Computed values

W4SeS7 (Cm), -3.6% biaxial strain in the (100) plane
functional: PBE0@PBE
calculated smallest direct gap: 2.412 eV

Sn2GeSiO8 (R3m, rhombohedral)
functional: PET-MAD-S 1.6 (machine-learned potential)
remark: without LO-TO splitting
maximum zone-center phonon frequency (no LO-TO splitting): 1122 1/cm

SnMoSe4 (P-3m1, trigonal), in the unit cell of SnMoS4
functional: DFT-LDA
remark: doubtful
D(E) averaged from about 0.2 eV below to about 0.2 eV above EF: 0.231 states/eV per atom

La2YAl3O9 (Cmmm, orthorhombic), +3.6% equibiaxial strain in (001)
functional: r2SCAN meta-GGA
calculated smallest direct gap: 3.531 eV

CaGeCS (Pmm2)
functional: rev-vdW-DF2
formation energy: -0.17 eV per atom

Mg2Cd4ZnSe7 (R3m, rhombohedral), +2% uniaxial strain parallel to [0001]
functional: PET-OMAD-S (machine-learned potential)
strain energy: 1.999 meV/atom
uniaxial stress (+ tensile, − compressive): 1.228 GPa

SnGeTe2 (P4/mmm), +2% biaxial strain in the (100) plane, other dimensions held
functional: DFT (PBEsol)
strain energy: 8.141 meV/atom
average in-plane stress (σxx + σyy)/2 (tensile > 0): 2.262 GPa

K2TaNbO6 (C2, monoclinic)
functional: r2SCAN meta-GGA
calculated smallest direct gap: 4.272 eV